formula  symmetry  theory  bulk modulus B [GPa]
Sr3Mg2As4  C2/m  r2SCAN+rVV10  49
MnPt5  C2/m  r2SCAN meta-GGA  237
VGe  P213  r2SCAN meta-GGA  168
Fe2La2O7Sr  I4mm  r2SCAN+U  161
Ca6FNSn2  Fm-3m  r2SCAN meta-GGA  50
SrAuGa  Imm2  r2SCAN meta-GGA  53
Ga2NiSe4  P1  r2SCAN meta-GGA  42
AgGe3Te4  Pm  r2SCAN+rVV10  46
Ca2La3  R-3m  r2SCAN meta-GGA  21
tau-AlMn  -  r2SCAN meta-GGA  97
HfMoZn4  F-43m  r2SCAN meta-GGA  153
C6H12K2MnN8O16  P-1  r2SCAN+U+rVV10  29
BCa2N2  I4/mmm  r2SCAN meta-GGA  63
Ga3ScZr5  P63/mcm  r2SCAN meta-GGA  106
PdSmSn  Pnma  r2SCAN meta-GGA  95
GaVO4  I-4  r2SCAN meta-GGA  9
Zr3RhIrIn3  P-6  r2SCAN meta-GGA  131
Ba5O4  I4/m  r2SCAN+rVV10  52
In2TeSe2  I41md  r2SCAN+rVV10  18
AlC2Hf4Zn  P-6m2  r2SCAN meta-GGA  139
ordered Sr0.5Ca0.5PtGa  P-3m1  r2SCAN meta-GGA  67
YScMg6  P4/mmm  r2SCAN meta-GGA  44
Al2Pd8Si  C2/m  r2SCAN meta-GGA  163
Y4PtCu3  Pmm2  r2SCAN meta-GGA  79